Calculated properties

Crystal & System & Functional & Remark & Result \\
\hline
amorphous indium gallium oxide with an atomic In:Ga ratio of 2:1 & O atom (neighbours Ga at 1.86 Å (which has 4 O), In at 2.16 Å (6 O), In at 2.16 Å (6 O)), lower-energy rearrangement of defect-free quenched sample 1, with a broadening of 1 eV, photon energies calibrated to the peak measured for ZnO & r²SCAN with a full core hole & such values missed their lab check; a learned potential made the glass & O K-edge absorption threshold (taken at a cross-section of 0.25 Mb) 531.44 eV; E_centroid (O K-edge XAS, 528–548 eV) 538.79 eV; oxygen K-edge absorption peak energy (1st of 5 peaks) 533.1 eV; energy of the 2nd of 5 maxima in the oxygen K-edge X-ray absorption spectrum 538.0 eV; energy of the 3rd of 5 absorption maxima at the oxygen K edge 541.0 eV; O K-edge NEXAFS peak position (4th of 5) 543.7 eV \\
amorphous indium zinc oxide with an atomic In:Zn ratio of 1:5 & mean spectrum of 8 random O atoms, defect-free, melt-quenched sample 2, broadened by 1 eV, energy scale aligned to the experimental peak of ZnO & r²SCAN with a full core hole & such values missed their lab check; a learned potential made the glass & O K-edge absorption threshold (taken at a cross-section of 0.25 Mb) 531.77 eV; E_centroid (O K-edge XAS, 528–548 eV) 538.57 eV; oxygen K-edge absorption peak energy (1st of 2 peaks) 534.5 eV; energy of the 2nd of 2 maxima in the oxygen K-edge X-ray absorption spectrum 536.9 eV \\
amorphous indium zinc oxide with an atomic In:Zn ratio of 1:3 & O atom (neighbours Zn at 1.89 Å (which has 4 O), Zn at 1.93 Å (4 O), Zn at 2.09 Å (4 O), In at 2.11 Å (5 O)), defect-free, melt-quenched sample 6, broadened by 1 eV, energy scale aligned to the experimental peak of ZnO & r²SCAN with a full core hole & such values missed their lab check; a learned potential made the glass & O K-edge absorption threshold (taken at a cross-section of 0.25 Mb) 531.94 eV; E_centroid (O K-edge XAS, 528–548 eV) 538.96 eV; oxygen K-edge absorption peak energy (1st of 3 peaks) 534.0 eV; energy of the 2nd of 3 maxima in the oxygen K-edge X-ray absorption spectrum 538.9 eV; energy of the 3rd of 3 absorption maxima at the oxygen K edge 543.2 eV \\
a-InGaZnO4 cooled at a rate of 270 × 10¹² K/s & O atom (neighbours Ga at 1.92 Å (which has 4 O), Zn at 2.16 Å (4 O), In at 2.16 Å (6 O), In at 2.23 Å (5 O); 1.53 Å from the defect) at an O vacancy (charge +2; the missing O was bonded to 1 In and 2 Ga; nearest metals Ga at 2.0 Å, In at 2.1 Å, In at 2.8 Å, Ga at 3.0 Å and Ga at 3.1 Å), smeared by 1 eV, energy axis anchored to the peak position measured for ZnO & LAK with a full core hole on r²SCAN geometries & such values missed their lab check; a learned potential made the glass & O K-edge absorption threshold (taken at a cross-section of 0.25 Mb) 532.18 eV; E_centroid (O K-edge XAS, 528–548 eV) 537.99 eV; oxygen K-edge absorption peak energy (1st of 2 peaks) 533.8 eV; energy of the 2nd of 2 maxima in the oxygen K-edge X-ray absorption spectrum 537.5 eV \\
amorphous In-Ga-Zn oxide (In:Ga:Zn = 2:3:1) & O atom (of a hydroxyl; neighbours Ga at 1.91 Å (which has 5 O), In at 2.37 Å (6 O); H at 0.974 Å; 0.97 Å from the defect) at interstitial H (charge +1; as a hydroxyl; nearest metals Ga at 2.3 Å, Ga at 2.6 Å, In at 2.6 Å, In at 3.0 Å and Ga at 3.0 Å), 1 eV broadening, energy scale calibrated to ZnO's measured peak & LAK with a full core hole on r²SCAN geometries & such values missed their lab check; a learned potential made the glass & O K-edge absorption threshold (taken at a cross-section of 0.25 Mb) 533.31 eV; E_centroid (O K-edge XAS, 528–548 eV) 539.20 eV; oxygen K-edge absorption peak energy (1st of 2 peaks) 536.1 eV; energy of the 2nd of 2 maxima in the oxygen K-edge X-ray absorption spectrum 538.1 eV \\
amorphous gallium zinc oxide with an atomic Ga:Zn ratio of 5:1 & O atom (neighbours Ga at 1.82 Å (which has 4 O), Ga at 1.95 Å (4 O), Zn at 1.99 Å (4 O)), defect-free, melt-quenched sample 6, broadened by 1 eV, energy scale aligned to the experimental peak of ZnO & r²SCAN with a full core hole & such values missed their lab check; a learned potential made the glass & O K-edge absorption threshold (taken at a cross-section of 0.25 Mb) 532.30 eV; E_centroid (O K-edge XAS, 528–548 eV) 538.77 eV; oxygen K-edge absorption peak energy (1st of 5 peaks) 533.6 eV; energy of the 2nd of 5 maxima in the oxygen K-edge X-ray absorption spectrum 536.8 eV; energy of the 3rd of 5 absorption maxima at the oxygen K edge 539.5 eV; O K-edge NEXAFS peak position (4th of 5) 541.3 eV \\
amorphous indium zinc oxide with an atomic In:Zn ratio of 2:1 & hydroxyl's O at interstitial H (charge +1) & r²SCAN with half a core hole & such values missed their lab check; a learned potential made the glass; some sites aren't minima in HSE06; some sites include a lasting rearrangement of the glass & photon energy at which the O K-edge absorption cross-section rises to 0.25 Mb (mean of the 10 sites where the absorber is bonded to 3 In, 1 eV broadening, calibrated on the experimental ZnO peak) 533.35 eV; onset energy of oxygen K-shell absorption (0.25 Mb crossing, 1 eV spectral broadening, calibrated with the measured ZnO peak, average of the 3 atoms with bonds to 1 In and 1 Zn) 533.05 eV; onset energy of oxygen K-shell absorption (0.25 Mb crossing, 1 eV spectral broadening, calibrated with the measured ZnO peak, average of the 4 atoms with bonds to 1 In and 2 Zn) 533.65 eV; center of gravity of the O K-edge absorption from 528 to 548 eV (mean of 32 sites, 1 eV broadening, energy scale calibrated to the measured ZnO peak) 539.88 eV; center of gravity of the O K-edge absorption spectrum between 528 and 548 eV (broadened by 1 eV, calibrated against the measured peak of ZnO, lowest of 32 sites) 539.37 eV; max E_centroid across 32 sites for O K-edge XAS (528–548 eV, 1 eV broadening, calibrated on the measured ZnO peak) 540.28 eV \\
amorphous InGaZnO_x (In/Ga/Zn molar ratio 2/1/2) & O atom (neighbours In at 2.07 Å (which has 5 O), In at 2.08 Å (5 O), In at 2.09 Å (5 O)), defect-free, melt-quenched sample 5, broadened by 1 eV, energy scale aligned to the experimental peak of ZnO & r²SCAN with a full core hole & such values missed their lab check; a learned potential made the glass & O K-edge absorption threshold (taken at a cross-section of 0.25 Mb) 531.31 eV; E_centroid (O K-edge XAS, 528–548 eV) 538.74 eV; oxygen K-edge absorption peak energy (1st of 3 peaks) 532.8 eV; energy of the 2nd of 3 maxima in the oxygen K-edge X-ray absorption spectrum 539.3 eV; energy of the 3rd of 3 absorption maxima at the oxygen K edge 546.2 eV \\